Calculated properties

calcium magnesium nickel oxide (CaMg₁₄NiO₁₆) (#123) by r²SCAN => site-averaged Ni spin moment (incl. induced contributions) 1.93 Bohr magnetons
intermetallic VW₆Mo (#65) by r²SCAN => real permittivity ε′ at 633 nm -0.22, ε″(633 nm) 25
silver gold germanide (Ag₃Au₂Ge) (#74) by r²SCAN => Ag 4d partial density of states at the Fermi level per eV per Ag atom 0.043, Au 5d partial density of states at the Fermi level per eV per Au atom 0.10, Ge 4s partial density of states at the Fermi level per eV per Ge atom 0.10, Ge 4p partial density of states at the Fermi level per eV per Ge atom 0.49
intermetallic CoRh₂ (#164) by r²SCAN => shortest Co–Rh distance 2.56 Å